Calculated properties

RPBE//rev-vdW-DF2 predicts that the reaction CCHCH2CHC* → CCHCHCHC* + H* on Pt(111) (remark: not checked against measurements) has a Δ_rE for separately adsorbed species of 0.00 eV.
RPBE//rev-vdW-DF2 predicts that the reaction Al(EtCp)I* → Al(EtCp)* + I* on Al-terminated Ni2Al3(10-11) (remark: this method puts whole depositions too far uphill) has a Δ_rE for separately adsorbed species of -0.81 eV.
RPBE//r2SCAN+rVV10 gives the etch step (*Ge)2GeF2 + Br(g) → (*Ge)GeBrF2 + *Ge• (Br• breaking the Ge-Ge back bond; once the site has reacted with 1 F2) on Ge(100)-(2×1) passivated with one F per dimer atom (two per dimer) (1.28 nm² surface cell) (remark: not checked against measurements; a structure isn't fully relaxed; its electronic state is in doubt; without the halogen atom's spin-orbit coupling) a reaction energy relative to the separated reactants of -1.01 eV.
RPBE//rev-vdW-DF2 predicts that the reaction TiCpCl3* + Si* → TiCpCl2* + SiCl* on Si-terminated TiSi(210) (axes b < c < a) (remark: this method puts whole depositions too far uphill) has a Δ_rE for separately adsorbed species of -0.20 eV.
RPBE//rev-vdW-DF2 predicts that the reaction AlI* → Al* + I* on Al/Cu-terminated η2-CuAl(001) (axes b < c < a) (remark: this method puts whole depositions too far uphill) has a Δ_rE for separately adsorbed species of -0.14 eV.
rev-vdW-DF2 predicts that the reaction CH2CCHC(CH2)OH* → CH2CCHC(CH2)O* + H* on Ni/Si-terminated NiSi(010) (axes b < a < c) (remark: not checked against measurements) has a Δ_rE for separately adsorbed species of -0.78 eV.
PBE0-D3(BJ) on r2SCAN+rVV10 geometries predicts that the reaction Ga-O + HCl → Ga-Cl + H-O of one molecule with one Ga-O bond in amorphous Ga2O3 (at one 1.85 Å bond picked as typical, with the attacked Ga bonded to 4 O, and the leaving O to 3 Ga at angles of 113° and 130° to the bond) (remark: the same calculation in r2SCAN+rVV10 missed its lab check on reaction energies; a learned potential made the glass; other bonds change too; the search is unsure in glasses with a metal; the molecule falls apart with no barrier; the attacked bond doesn't fully break; includes a lasting rearrangement of the glass) has an E(product) − E(empty glass) − E(free molecule) of 0.34 eV.
rev-vdW-DF2//r2SCAN+rVV10 predicts that the ligand transfer F* + Zn(CH3)2 → CH3* + ZnF(CH3), which hands CH3 to a top In atom (originally bonded to 6 F) on InF3(01-12) (1.17 nm² cell) (remark: not checked against measurements; the product has a lower form) has a ΔE (separated reactants → separated products) of 0.59 eV and a desorption energy (E_des) of the gas-phase product of 1.79 eV.